First-principles data

When a Si atom (in H2ISi; bonded to 2 H and I, and to Ti of the surface) of the adsorbed product of the step SiH2I2 → SiH2I* + I* on pristine TiN(100) (surface concentration Γ = 0.86 nm⁻²) is calculated with RPBE ΔSCF on r2SCAN+rVV10 geometries (remark: its lab check passed, but had no case like this; the program warned about the relaxation's electronic state; the product may have lower forms), the core-level Si 2p3/2 binding energy (from the Fermi level, calibrated to one measured line) is 100.14 eV.
We ran PBEsol on monoclinic (P21/c) HfO2 with Ho on 6.25% of the cation sites and compensating vacancies on 1.56% of the O sites (stress-free, one quasi-random Hf30Ho2O63 cell) (remark: not checked against measurements) and found that its shortest edge of the pseudocubic cell is 5.131 Å, its middle edge of the pseudocubic cell is 5.184 Å and its longest edge of the pseudocubic cell is 5.296 Å.
When substitutional oxygen on the nitrogen site next to a hydrogen interstitial defect in hexagonal boron nitride (at the measured lattice, charge 0, atom: B with 1 H at 1.19 Å, 2 N at 1.49 Å and 1 O at 1.72 Å, 1.2 Å from the defect) is calculated with r2SCAN, the Bader charge of B (ground state) is 2.14 e and the change in the Bader charge of B (from the perfect crystal) is -0.08 e.
When the ligand transfer F* + HBr → Br* + HF, which hands Br to a top Hf atom (originally bonded to 5 F and 3 O) on fluorinated monoclinic HfO2(-111), with 18.3 F per nm² (1.31 nm² cell) is calculated with r2SCAN+rVV10 (remark: not checked against measurements; the starting site has a lower form; the surface is metastable, as it has a lower form), the adsorption energy before reaction (negative if bound) is -0.37 eV and the reaction energy (from the separated reactants to the separated products, in the surface's lowest form found) is 0.47 eV.
When reacted WOCl4 (split into Cl2OW (on Co and Si), Cl (on Si) and Cl (on Co and Si)) on clean Si-Co-Si trilayer-terminated CoSi$_{2}$(111) (surface concentration Γ = 0.91 nm⁻²) is calculated with r2SCAN on r2SCAN+rVV10 geometries (remark: other products may be lower), the work function with the adsorbate is 5.41 eV.
When a Ga atom (with a share of the trapped electrons; neighbours O at 1.85, 1.90, 1.98 and 2.34 Å; nearest metal Ga at 2.39 Å; 4.15 Å from the defect) at interstitial H (charge -1; as a hydroxyl; nearest metals Ga at 2.4 Å, Zn at 2.5 Å, Zn at 2.5 Å, Ga at 2.6 Å and Ga at 2.7 Å) in Ga-Zn-O in the amorphous phase (Ga:Zn at. ratio 5:1) is calculated with r2SCAN (remark: such values missed their lab check; a learned potential made the glass; metals trap two of the electrons; includes a lasting rearrangement of the glass), the quadrupole coupling C_Q of ⁷¹Ga is -24.4 MHz and the field-gradient asymmetry η is 0.29.
When Ca on Ga's site next to Li on Ga's site in wurtzite GaN (space group P63mc) (charge -2, spin 1/2, about Cs symmetry, nucleus: N with 3 Ga at 1.88 to 1.89 Å and 1 Li at 2.00 Å, 3.11 Å from the atom with the most spin, mean of 2 alike) is calculated with DD-PBE0 on HSE06 geometries, the isotropic ¹⁴N hyperfine coupling a is 2.56 MHz, the axial ¹⁴N hyperfine coupling b (A∥ = a + 2b) is 1.38 MHz, the quadrupole coupling eQVzz/h of ¹⁴N is -2.12 MHz and the net spin on the atom (in its Voronoi cell) is 0.024 electrons.
When an ordered monolayer of the sulfonic acid C6H6O3S (R-SO3H → RSO3* + H*, R = phenyl, H* on a surface anion) on bare tetragonal SrTiO3(001), TiO2-ended (2.2 molecules per nm², 2 per cell) is calculated with r2SCAN+rVV10 on rev-vdW-DF2 geometries (remark: not checked against measurements), the reaction energy per molecule (from the uncoated surface and the gas, negative if favourable) is -3.28 eV.